First-principles data

monoclinic HfO2 (P21/c), vacancy of O next to interstitial H, charge +1, on the O site with 3 Hf at 2.04 to 2.14 Å, atom: Hf with 6 O at 2.03 to 2.18 Å and 1 H at 2.17 Å, 2.1 Å from the defect by r²SCAN (remark: the H fills the vacancy) => Bader charge of Hf (ground state) 2.61 e, change in the Bader charge of Hf (from the perfect crystal) -0.04 e